## SnCrCd (space group P4/nmm, No. 129)
optB86b-vdW results
net moment: 0.0 μB/atom

## VZnAg₂Te₄ (space group I4̄, No. 82)
HSE06 results
net moment: 0.1 μB/atom